formula; space group; case; method; remark; result
bixbyite In2O3; Ia-3; Mo_In center, In position of site symmetry C2, defect charge +3, defect density 1E20/cm³, electron-phonon scattering not included; r2SCAN + T-matrix and Boltzmann transport; "this method missed its lab check on dopants that give free carriers; the defect's scattering is probably a little low"; "lattice thermal conductivity (T = 300 K, boundary mean free path Λb = 20 nm) 3.22 W m⁻¹ K⁻¹; lattice thermal conductivity (T = 300 K, boundary mean free path Λb = 100 nm) 5.14 W m⁻¹ K⁻¹; lattice thermal conductivity (T = 300 K, boundary mean free path Λb = 1000 nm) 8.62 W m⁻¹ K⁻¹"
loss of one H atom from adsorbed CCHCHCHCHCC to the Ru(10-15) surface, leaving CCHCHCCHCC* and H*; -; -; harmonic transition-state theory on rev-vdW-DF2; this method missed its lab check on barriers; "decadic logarithm of the forward rate coefficient in s⁻¹ at 200 °C 9.3; decadic logarithm of the forward rate coefficient in s⁻¹ at 300 °C 10.0; decadic logarithm of the forward rate coefficient in s⁻¹ at 400 °C 10.6; base-10 logarithm of the per-site reverse rate constant in s⁻¹ at 300 °C and unit coverages 5.0"